Simulation summary

r2SCAN meta-GGA gives a (101) slab of V8Sn intermetallic (around 12 Å thick, {310} surface in the parent cubic setting, substitutional Pb on the outermost Sn sites) a D(E) averaged from about 0.2 eV below to about 0.2 eV above E_F of 1.042 states/eV per atom.